Computed values

Crystal & Symmetry & Case & Theory & Remark & ²⁵Mg isotropic hyperfine coupling constant [MHz] & ²⁵Mg axial hyperfine parameter b (A∥ = a + 2b) [MHz] \\
\hline
MgO & - & oxygen vacancy defect next to a titanium substitutional on magnesium, charge +1, spin 1/2, about C2v symmetry, nucleus: Mg with 5 O at 2.06 to 2.14 Å, 3.0 Å from the atom with the most spin, mean of 2 alike & PBEsol on HSE06 geometries & the isotropic part lacks core polarization & 1.71 & -0.19 \\
AlN & - & nitrogen vacancy defect next to a magnesium substitutional on aluminum, charge +1, spin 1/2, about Cs symmetry, nucleus: Mg with 3 N at 1.99 to 2.01 Å, part of the defect, 3.33 Å from the atom with the most spin & r2SCAN on HSE06 geometries & the isotropic part lacks core polarization & -6.89 & -1.90 \\
alpha-Al$_{2}$O$_{3}$ & - & magnesium substitutional on aluminum next to a magnesium substitutional on aluminum, charge -1, spin 1/2, about C1 symmetry, nucleus: Mg with 6 O at 1.95 to 2.06 Å, part of the defect, 2.02 Å from the atom with the most spin & HSE & the isotropic part lacks core polarization & 1.89 & -0.36 \\
4H-SiC & P6$_{3}$mc, No. 186 & magnesium substitutional on silicon next to a magnesium substitutional on silicon, 4H polytype, charge -1, spin 3/2, on the hexagonal site of Si and the quasi-cubic site of Si, about C1 symmetry, nucleus: Mg with 4 C at 2.05 to 2.17 Å, part of the defect, 2.07 Å from the atom with the most spin & PBEsol on HSE06 geometries & the isotropic part lacks core polarization & 1.24 & 0.66 \\
beta-Ga$_{2}$O$_{3}$ & - & magnesium substitutional on gallium next to an indium substitutional on gallium, charge +1, spin 1, on the Ga site with 6 O at a mean 2.00 Å and the Ga site with 6 O at a mean 2.00 Å, about C1 symmetry, nucleus: Mg with 6 O at 1.96 to 2.15 Å, part of the defect, 2.15 Å from the atom with the most spin & HSE & the isotropic part lacks core polarization & 2.01 & 0.14 \\
HfO2 & Pca21 & Mg on Hf's site next to Ti on Hf's site, charge -1, spin 1/2, about C1 symmetry, nucleus: Mg with 7 O at 2.08 to 2.46 Å, part of the defect, 2.08 Å from the atom with the most spin & PBEsol on HSE06 geometries & this charge is never the stable one; the electron may be partly the host's own; the isotropic part lacks core polarization & 2.79 & -0.17 \\